majindeite (Mo3Mg2O8)
functional: PBEsol+DMFT
largest lasting moment of a d shell in the paramagnet: 0.000 μB
largest instantaneous moment of a d shell: 1.577 μB

Ni3ZnSi2 (P6/mmm), neutral Zn-on-Si antisite, 36-atom cell
functional: PBEsol+DMFT
largest lasting moment of a d shell in the paramagnet: 0.052 μB
largest instantaneous moment of a d shell: 0.955 μB

ZnBi2MnO6 (R3), neutral O interstitial, 30-atom cell
functional: PBEsol+DMFT
largest lasting moment of a d shell in the paramagnet: 2.923 μB
largest instantaneous moment of a d shell: 3.120 μB

MoTaS4 (Pc)
functional: PBEsol+DMFT
largest lasting moment of a d shell in the paramagnet: 0.138 μB
largest instantaneous moment of a d shell: 1.747 μB
mass enhancement of the quasiparticles: 1.069

Pb4ZnNi2 (C2/m)
functional: PBEsol+DMFT
largest lasting moment of a d shell in the paramagnet: 0.055 μB
largest instantaneous moment of a d shell: 0.948 μB
mass enhancement of the quasiparticles: 1.161

GaMnGe (I4/mmm), (001) surface plane, 11.5 Å thick film
functional: PBEsol+DMFT
largest lasting moment of a d shell in the paramagnet: 2.844 μB
largest instantaneous moment of a d shell: 3.183 μB

Sc5Fe (C2/m), (100) surface, 15.3 Å film
functional: PBEsol+DMFT
largest lasting moment of a d shell in the paramagnet: 0.249 μB
largest instantaneous moment of a d shell: 1.720 μB
mass enhancement of the quasiparticles: 1.058

Li2TlMnBr6 (P-1), neutral Li interstitial, 30-atom cell
functional: PBEsol+DMFT
largest lasting moment of a d shell in the paramagnet: 4.824 μB
largest instantaneous moment of a d shell: 4.841 μB

Zr2CoPt3Si4 (P-4m2), neutral Si vacancy (site 2 of 3), 40-atom cell
functional: PBEsol+DMFT
largest lasting moment of a d shell in the paramagnet: 0.283 μB
largest instantaneous moment of a d shell: 1.402 μB

MnCo (Pmma), (100) surface, 5.8 Å film
functional: PBEsol+DMFT
largest lasting moment of a d shell in the paramagnet: 2.176 μB
largest instantaneous moment of a d shell: 2.875 μB

V2Ti, (110)-cut slab, ~9 Å thick, outermost Ti replaced by Zr
functional: PBEsol+DMFT
largest lasting moment of a d shell in the paramagnet: 0.443 μB
largest instantaneous moment of a d shell: 1.994 μB
mass enhancement of the quasiparticles: 1.294

scheelite-type MoCaO4 (I4_1/a), Pd incorporated on the Ca sublattice, 1 out of 4
functional: PBEsol+DMFT
largest lasting moment of a d shell in the paramagnet: 1.688 μB
largest instantaneous moment of a d shell: 1.775 μB

In7Ir3 (Im-3m), Ni incorporated on the Ir sublattice, 1 out of 12
functional: PBEsol+DMFT
largest lasting moment of a d shell in the paramagnet: 0.061 μB
largest instantaneous moment of a d shell: 0.972 μB

Al8Fe5 (I-43m), Ga incorporated on the Al sublattice (12-fold site), 1 out of 16
functional: PBEsol+DMFT
largest lasting moment of a d shell in the paramagnet: 1.429 μB
largest instantaneous moment of a d shell: 2.105 μB

Sn4MnMg (Fmmm)
functional: PBEsol+DMFT
largest lasting moment of a d shell in the paramagnet: 2.516 μB
largest instantaneous moment of a d shell: 2.991 μB

FeCsF4 (P4/nmm)
functional: PBEsol+DMFT
remark: not the ground state
largest lasting moment of a d shell in the paramagnet: 4.800 μB
largest instantaneous moment of a d shell: 4.819 μB